1. 3C-SiC (F-43m, #216), copper-on-silicon substitution, 3C polytype, charge -2, spin 1/2, about C1 symmetry, nucleus: Si with 4 C at 1.83 to 1.91 Å, 3.05 Å from the atom with the most spin: PBEsol on HSE06 geometries (remark: the isotropic part lacks core polarization) A_iso(²⁹Si) 3.43 MHz, ²⁹Si anisotropic hyperfine parameter b (with A∥ = a + 2b) -0.66 MHz